| crystal | system | functional | remark | QTAIM charge of Ca [e] | total spin moment of the cell [μB] |
|---|---|---|---|---|---|
| additional Ca atom in phosphosilicate glass (PSG) containing one P atom for every eight Si atoms | q = +2, ensemble mean over amorphous models, lowest-energy site in each | DFT (r2SCAN) | the glass is a bond-switching model | 1.72 | 0.0 |